Computed values

| Formula | Space group | Method | Static εr |
|---|---|---|---|
| Mg₃PCl₃ | Pm3̄m | PBEsol | 14.3 |